r²SCAN+U predicts that Ni3TiO5 in Cm has a calculated minimum vertical gap between the valence and conduction bands of 2.34 eV.
DFT-HSE06 predicts that PbGeTe2 in R3m has a calculated minimum vertical gap between the valence and conduction bands of 1.14 eV.
DFT-r2SCAN gives rocksalt ScN a calculated minimum vertical gap between the valence and conduction bands of 1.29 eV. Experimentally, it has a smallest direct gap of 2.1 eV (rock-salt).
DFT-HSE06 predicts that Ba2SrWO6 in R-3 has a calculated minimum vertical gap between the valence and conduction bands of 4.50 eV, a bandgap calculated with spin–orbit coupling (SOC) of 4.48 eV, a crystal density of 6.76 g cm⁻³ and an energy above the lowest-energy combination of other phases of -36 meV atom⁻¹.
r²SCAN+U gives TiNb2O4 in P-1 a calculated minimum vertical gap between the valence and conduction bands of 0.29 eV.
r²SCAN+rVV10 gives B2SeS2 in C2 a calculated minimum vertical gap between the valence and conduction bands of 0.67 eV.
DFT-HSE06 predicts that LiMnP in Pnma has a calculated minimum vertical gap between the valence and conduction bands of 1.64 eV.
DFT-HSE06 predicts that LaInO3 in P63/mmc has a calculated minimum vertical gap between the valence and conduction bands of 3.98 eV, a crystal density of 6.42 g cm⁻³ and an energy above the lowest-energy combination of other phases of 9 meV atom⁻¹.
HSE06+D3 gives MnF3 in C2/c a calculated minimum vertical gap between the valence and conduction bands of 3.63 eV, a crystal density of 3.70 g cm⁻³ and an energy above the lowest-energy combination of other phases of -106 meV atom⁻¹. In experiments on it, the density is 3.701 g/cm³ (monoclinic, VF3 type, powder, 291 K, X-ray diffraction).
r²SCAN+U predicts that Cu4VO4 in C2/c has a calculated minimum vertical gap between the valence and conduction bands of 0.68 eV.
r²SCAN+rVV10 predicts that GeSb2Se5 in C2/m has a calculated minimum vertical gap between the valence and conduction bands of 0.64 eV.
DFT-HSE06 predicts that Tl2MgO4 in Fd-3m has a calculated minimum vertical gap between the valence and conduction bands of 1.70 eV.
DFT-HSE06 gives AlPS4 in I222 a calculated minimum vertical gap between the valence and conduction bands of 3.75 eV.
r²SCAN+rVV10 predicts that Te4SO4 in P-1 (no spin) has a calculated minimum vertical gap between the valence and conduction bands of 1.19 eV.
DFT-HSE06 predicts that Hg2SeS4 in C2 has a calculated minimum vertical gap between the valence and conduction bands of 2.37 eV and a bandgap calculated with spin–orbit coupling (SOC) of 2.30 eV.
DFT-r2SCAN gives ZnHfMoO6 in P-1 a calculated minimum vertical gap between the valence and conduction bands of 2.73 eV.
DFT-HSE06 predicts that Y9Sb7O24 in R3m has a calculated minimum vertical gap between the valence and conduction bands of 3.88 eV and a bandgap calculated with spin–orbit coupling (SOC) of 3.87 eV.